Simulation summary

Task: estimate the DFT (PBEsol) result for a neutral missing Si atom (site 2 of 4) in PdPt$_3$Si$_4$ (space group No. 6) (32-atom simulation cell).
Answer: D(E) averaged from about 0.4 eV below to about 0.4 eV above E$_F$ 0.229 states/eV per atom

Q: What does DFT (r2SCAN) give for AgZr$_3$ (space group No. 123) (-1% biaxial strain in the (001) plane)?
A: The D(E) averaged from about 0.4 eV below to about 0.4 eV above E$_F$ is 1.209 states/eV per atom.

Task: estimate the DFT (PBEsol) result for Nb on the Ti site in cubic perovskite strontium titanate (substitution level 1/8) (remark: doubtful).
Answer: total spin magnetic moment of the cell 0.022 μ_B and maximum local spin moment 0.004 μ_B

Q: What does PBE+rVV10L give for a two-dimensional crystal of S$_2$Se$_2$SnTi (space group No. 12) (2-layer slab)?
A: The D(E) averaged from about 0.2 eV below to about 0.2 eV above E$_F$ is 0.237 states/eV per atom.

Task: estimate the PBE+D3(BJ) result for MoSTe (space group R3m).
Answer: volume per atom 20 A^3/atom

Task: estimate the PET-OMAD-S (machine-learned potential) result for the (11-20) surface of SiGe (space group R-3m) (7.9 Å film, hydrogen-capped).
Answer: surface formation energy with respect to the bulk and H$_2$ molecules 0.214 J m⁻²

Q: What does DFT (r2SCAN) give for a sheet of W2Mo2S5Se3 (remark: doubtful)?
A: The ionization potential is 5.5 eV.

Q: What does PBE+D3(BJ)-ATM give for Mg on the Al site in Al$_2$As$_6$Ga$_3$Sc (space group No. 157) (substitution level 1/6) (remark: doubtful)?
A: The substitutional energy is 0.9 eV.

Task: estimate the DFT (PBE) result for a neutral Ta interstitial in Hf$_3$Se$_7$TaTe (space group No. 156) (36-atom simulation cell).
Answer: D(E) averaged from about 0.4 eV below to about 0.4 eV above E$_F$ 0.416 states/eV per atom

Q: What does WC give for the (10$\bar{1}$0) surface plane of HfN (hafnium nitride) (space group No. 194) (8.1 Å thick layer)?
A: The D(E) averaged from about 0.2 eV below to about 0.2 eV above E$_F$ is 0.341 states/eV per atom.

Q: What does PET-OMAD-S (machine-learned potential) give for Zn on the Al site in AlC$_2$CdZr$_4$ (space group No. 187) (-0.75% (0001) epitaxial strain, dopant fraction 1/4)?
A: The substitutional energy is 0.6 eV.

Q: What does DFT (LDA) give for the (100) surface plane of AsCoMn (space group No. 25) (5.3 Å thick layer)?
A: The work function is 4.3 eV.

Q: What does AM05 give for the (001) surface plane of PtSiSr (space group No. 198) (13.1 Å thick layer)?
A: The work function is 2.9 eV.

Task: estimate the DFT (r2SCAN) result for As$_3$In$_4$P (space group No. 25) (+3.6% biaxial strain in the (001) plane) (remark: doubtful: the k-points may have missed a band edge, or a crossing of bands).
Answer: calculated highest occupied to lowest unoccupied eigenvalue gap 0.050 eV

Q: What does SCAN give for HfN$_2$Ta (space group No. 187)?
A: The D(E) averaged from about 0.4 eV below to about 0.4 eV above E$_F$ is 0.328 states/eV per atom.

Q: What does DFT (PBEsol) give for N substituting for O (site 5 of 6) in La3YO6 (space group Cm) (8.33% N) (remark: doubtful)?
A: The maximum local spin moment is 0.451 μ_B.